PET-OMAD-S (machine-learned potential) run on GaAl4InN6 (Cm) finished: atomic volume = 11.3 Å3/atom
PBEsol run on TiIn2F6 (C2/m) finished: incompressibility = 16 GPa
r²SCAN run on PbAl4 (I4/m) finished: lowest q = 0 optical phonon frequency ν_opt (minus sign if imaginary) = 97.42 cm⁻¹
PBEsol run on InYSe2 (R-3m) finished: incompressibility = 43 GPa
r²SCAN run on hexagonal diamond silicon finished: G_Hill = 68.49 GPa, Hill-averaged Young's modulus = 166.5 GPa, elastic tensor component C11 = 200.4 GPa, elastic tensor component C12 = 53.15 GPa, elastic tensor component C13 = 35.42 GPa, elastic tensor component C33 = 228.6 GPa; vs experiment: Si (Fd-3m): shear modulus = 68.1 GPa (isotropic-solid value), Young's modulus = 161 GPa (polycrystal, polysilicon)
r²SCAN run on CuNiSc (Cmcm) finished: formation energy per atom = -0.37 eV atom⁻¹
r2SCAN+rVV10 run on Ni2HfSi2 (I4/mmm), at a pressure of 10 GPa finished: theoretical bandgap energy = 0.00 eV
PBEsol run on TaVN2 (P321) finished: lowest q = 0 optical phonon frequency ν_opt (minus sign if imaginary) = 143.7 cm⁻¹, e-ph resistivity at 300 K (I ∥ ab) = 24.26 μΩ cm, ρ_ph(300 K) along c = 21.30 μΩ cm, λ = 0.132, electronic mean free path at T = 300 K = 15.73 nm
PBEsol run on barium arsenide (P-3m1) finished: density = 5.106 g/cm3, nearest-neighbor distance averaged over all atoms = 3.306 Å, unit-cell parameter a = 5.537 Å, lattice parameter c = 6.881 Å, mean distance between the Ba site and its first-shell neighbors = 3.380 Å; vs experiment: Ba3As2 (phase not stated): density = 4.1 g/cm³ (288 K)
r²SCAN run on Al3RuIrMo3 (P3m1) finished: density = 8.815 g/cm3, nearest-neighbor distance averaged over all atoms = 2.525 Å, unit-cell parameter a = 4.269 Å, lattice parameter c = 7.901 Å, average Ru-site bond length (8 nearest neighbors) = 2.583 Å
r²SCAN run on RhAlF6 (R-3), -3% [1-100] uniaxial strain finished: lattice parameter c = 13.23 Å, density = 4.647 g/cm3, nearest-neighbor distance averaged over all atoms = 1.827 Å, shortest F nearest-neighbour distance = 1.802 Å, longest F bond length in the first coordination shell = 1.982 Å, ⟨ε_⊥⟩ = 0.530 %
PBEsol run on Mg2GeO4 (Imma), +2% uniaxial strain along [001] finished: lowest q = 0 optical phonon frequency ν_opt (minus sign if imaginary) = 149.5 cm⁻¹